| Formula | Symmetry | Case | Method | Remark | Formation energy [eV per atom] |
|---|---|---|---|---|---|
| Pt₄Cu₃Sn | I4/mmm, tetragonal | - | HSE06 | doubtful: it includes the strain energy of another functional's geometry | -0.40 |
| K2PdS2 | Pbam | - | LDA | doubtful: it includes the strain energy of another functional's geometry | -1.00 |
| Hf4InGaN2 | P-6m2 | - | optB88-vdW | doubtful: it includes the strain energy of another functional's geometry | -1.27 |
| AgCuAlInTe₄ | I-4, tetragonal | - | PBEsol | - | -0.25 |
| HfZrIr2W2 | Imm2 | - | MS-B86bl | - | -0.50 |
| KScSe2 | P-3m1 | - | MS1 | - | -1.73 |
| HfPdNiAl | P-6m2, hexagonal | - | PBEsol | - | -0.72 |
| FeGa₂Al₆ | P-62m, hexagonal | - | WC | doubtful: it includes the strain energy of another functional's geometry | -0.12 |
| wurtz-stannite Ag₂CdSiS₄ | - | - | OFR2 | doubtful: it includes the strain energy of another functional's geometry | -0.52 |
| Sc3RuRh2Ga3 | P-62m | - | HSE06 | doubtful: it includes the strain energy of another functional's geometry | -0.92 |
| In₂PAs | Pmc2₁, orthorhombic | - | r2SCAN | - | -0.37 |
| SrSn2Te3 | P-3m1 | - | PET-OMat-S (machine-learned potential) | - | -0.75 |
| CaLaGaS₄ | P2₁/m, monoclinic | - | HSE06 | - | -1.75 |
| AuCoS₂ | P2/c, monoclinic | - | PBEsol | - | -0.37 |
| CaAg₂Sn | Pmmn, orthorhombic | - | LDA | doubtful: it includes the strain energy of another functional's geometry | -0.39 |
| La₃Cu₄Al₃In | R3m, rhombohedral | - | PBEsol | - | -0.31 |
| Ca₃Pd₂ | P4/mbm, tetragonal | - | MACE-MPA-0 (machine-learned potential) | - | -0.61 |
| La₂CuAuIn₆ | Amm2, orthorhombic | - | BEEF-vdW | - | -0.37 |
| Sc₂RuIr | Fm-3m, cubic | - | r2SCAN | - | -0.91 |
| Cs₂SnHg₂Te₄ | C2/m, monoclinic | - | HSE06 | - | -0.62 |
| NaLiZnTe₂ | P3m1, trigonal | - | r2SCAN | - | -0.92 |
| HfTaSe₂Te₂ | P2/m, monoclinic | 2D sheet, 1 layer | HSE06+D3(BJ) | doubtful: it includes the strain energy of another functional's geometry | -0.72 |
| Sc2N | P63mc | - | r2SCAN | - | -1.43 |
| HfZr3Fe4Cu2 | P1 | - | PET-OMat-S (machine-learned potential) | - | -0.12 |
| TaW₃N₄ | P-6m2, hexagonal | - | PET-OMat-S (machine-learned potential) | - | -0.44 |
| PtAgCu₂ | I4/mmm, tetragonal | - | WC | doubtful: it includes the strain energy of another functional's geometry | -0.03 |
| YPd2ZnGa2 | P-3m1 | - | rev-vdW-DF2 | doubtful: it includes the strain energy of another functional's geometry | -0.68 |
| CsCdTlCl6 | P312 | - | SCAN+rVV10 | doubtful: it includes the strain energy of another functional's geometry | -1.37 |
| Sc₁₂Ga₂AlZn | Imm2, orthorhombic | - | GAM | doubtful: it includes the strain energy of another functional's geometry | -0.23 |
| SrRuAlO₆ | P312, trigonal | - | HSE06 | doubtful: it includes the strain energy of another functional's geometry | -1.78 |
| HfZrPd₄In₂ | P-6m2, hexagonal | - | r2SCAN+D3(BJ)+SOC | doubtful: it includes the strain energy of another functional's geometry | -0.68 |
| Ti4RuCoCu2 | P4mm | - | r2SCAN | doubtful: it includes the strain energy of another functional's geometry | -0.18 |